Calculated properties

GGA-PBEsol run on CoSr2PO6 [No. 225] (remark: without LO-TO splitting) finished: highest zone-center phonon frequency = 762 cm-1